Crystal, Symmetry, System, Functional, Remark, Result, measured
Pt₅PdZn₄, "P4/mmm, tetragonal", -, r2SCAN, -, calculated density 15.48 g/cc; average nearest-neighbor distance 2.667 Å; length of lattice vector a 2.825 Å; c 18.06 Å; average Pd-site bond length (14 nearest neighbors) 2.941 Å, -
Hg₃SnS₄, "Pm3̄m, cubic", -, PBEsol, -, calculated density 8.387 g/cc; average nearest-neighbor distance 2.759 Å; length of lattice vector a 5.518 Å; average Hg-site bond length (6 nearest neighbors) 2.759 Å, -
MgZnPbVO₆, "R3, rhombohedral", -, r2SCAN, -, calculated density 6.444 g/cc; average nearest-neighbor distance 1.921 Å; length of lattice vector a 5.305 Å; c 14.08 Å; average V-site bond length (6 nearest neighbors) 1.922 Å, -
C₅As₄, "R3c, rhombohedral", external pressure of 2 GPa, r²SCAN+rVV10, -, calculated density 4.965 g/cc; average nearest-neighbor distance 1.659 Å; shortest bond length from As to its first coordination sphere 1.790 Å; maximum distance from As to its first-shell neighbors 1.866 Å; volume change -39.65 %, -
Sc₂NaInSe₄, "P2/m, monoclinic", -, r2SCAN, -, calculated density 4.618 g/cc; average nearest-neighbor distance 2.821 Å; length of lattice vector a 6.814 Å; b-axis length 3.930 Å; c 7.647 Å; angle β between the conventional lattice vectors a and c 107.3 degrees, -
chromium monosilicide, "Pm3̄m, cubic", -, r2SCAN, -, calculated density 5.532 g/cc; average nearest-neighbor distance 2.499 Å; length of lattice vector a 2.886 Å; average Cr-site bond length (8 nearest neighbors) 2.499 Å, "CrSi (B20, P213): density 5.38 g/cm³"
NbAg₄, "I4/m, tetragonal", -, r2SCAN, -, calculated density 10.09 g/cc; average nearest-neighbor distance 2.858 Å; length of lattice vector a 6.409 Å; c 4.200 Å; average Ag-site bond length (12 nearest neighbors) 2.902 Å, -
SnGeC₁₀, "P3m1, trigonal", -, r2SCAN, -, calculated density 4.722 g/cc; average nearest-neighbor distance 1.624 Å; length of lattice vector a 2.645 Å; c 18.07 Å; average C-site bond length (4 nearest neighbors) 1.719 Å, -
Ga₂Al₂B₃Sb₇, "R3m, rhombohedral", -, r2SCAN, -, calculated density 5.251 g/cc; average nearest-neighbor distance 2.442 Å; length of lattice vector a 4.078 Å; c 71.00 Å; d_avg (Sb site to first-shell neighbours) 2.507 Å, -
Y₃Pd₃CdPb₂, "Amm2, orthorhombic", -, r2SCAN, -, calculated density 9.216 g/cc; average nearest-neighbor distance 2.896 Å; length of lattice vector a 3.746 Å; b-axis length 13.72 Å; c 7.799 Å; average Pb-site bond length (12 nearest neighbors) 3.231 Å, -
MnFe₂In₃, "P4/mmm, tetragonal", -, PBEsol, not the ground state, calculated density 8.817 g/cc; average nearest-neighbor distance 2.787 Å; length of lattice vector a 2.912 Å; c 11.35 Å; average Fe-site bond length (14 nearest neighbors) 2.958 Å, -
IrCu₁₅, "P6̄m2, hexagonal", -, r2SCAN, -, calculated density 10.16 g/cc; average nearest-neighbor distance 2.530 Å; length of lattice vector a 5.099 Å; c 8.311 Å; average Ir-site bond length (12 nearest neighbors) 2.561 Å, -
Mg2ZnO3, P-3m1, -, PBEsol, -, calculated density 4.733 g/cc; average nearest-neighbor distance 2.106 Å; length of lattice vector a 2.997 Å; c 7.308 Å; average Mg-site bond length (6 nearest neighbors) 2.105 Å, -
HfZr3Co4Pd4In4, P-43m, -, r2SCAN, -, calculated density 9.673 g/cc; average nearest-neighbor distance 2.789 Å; length of lattice vector a 6.463 Å; average Pd-site bond length (8 nearest neighbors) 2.799 Å, -
SnGe₂C₂, "Imm2, orthorhombic", -, r2SCAN, -, calculated density 5.916 g/cc; average nearest-neighbor distance 2.121 Å; length of lattice vector a 3.519 Å; b-axis length 3.527 Å; c 26.05 Å; average C-site bond length (4 nearest neighbors) 2.017 Å, -
HfRu₂TiN₂, "Pm, monoclinic", -, r2SCAN, -, calculated density 10.18 g/cc; average nearest-neighbor distance 2.077 Å; length of lattice vector a 4.877 Å; b-axis length 3.071 Å; c 4.980 Å; angle β between the conventional lattice vectors a and c 93.00 degrees, -
Nb2V2Pt, Cm, -, r2SCAN, -, calculated density 10.35 g/cc; average nearest-neighbor distance 2.640 Å, -
SrPdGa, "P6̄2m, hexagonal", -, PBEsol, -, calculated density 6.794 g/cc; average nearest-neighbor distance 2.850 Å; length of lattice vector a 7.235 Å; c 4.266 Å; average Ga-site bond length (12 nearest neighbors) 3.093 Å, -
CoAu4Cu3, P3m1, -, PBEsol, -, calculated density 14.93 g/cc; average nearest-neighbor distance 2.623 Å; length of lattice vector a 2.775 Å; c 17.30 Å; average Au-site bond length (12 nearest neighbors) 2.765 Å, -
CrTiF6, R-3, -, PBEsol, -, calculated density 3.497 g/cc; average nearest-neighbor distance 1.926 Å; length of lattice vector a 5.100 Å; c 13.52 Å; average Ti-site bond length (6 nearest neighbors) 1.921 Å, -
W₂VO₆, "P4₂/mnm, tetragonal", -, r2SCAN, -, calculated density 8.804 g/cc; average nearest-neighbor distance 1.929 Å; length of lattice vector a 4.764 Å; c 8.554 Å; average W-site bond length (6 nearest neighbors) 1.997 Å, -
Hf₂ZrVO₈, "P4̄2m, tetragonal", -, r2SCAN, -, calculated density 8.143 g/cc; average nearest-neighbor distance 1.973 Å; length of lattice vector a 5.045 Å; c 5.024 Å; average V-site bond length (4 nearest neighbors) 1.835 Å, -
CdSnS, "P3m1, trigonal", -, r2SCAN, -, calculated density 6.095 g/cc; average nearest-neighbor distance 2.793 Å; length of lattice vector a 3.894 Å; average Cd-site bond length (6 nearest neighbors) 2.926 Å, -
Hf₃NbN₄, "C2/c, monoclinic", -, r2SCAN, -, calculated density 12.53 g/cc; average nearest-neighbor distance 2.223 Å; length of lattice vector a 6.417 Å; b-axis length 12.59 Å; c 5.497 Å; angle β between the conventional lattice vectors a and c 125.2 degrees, -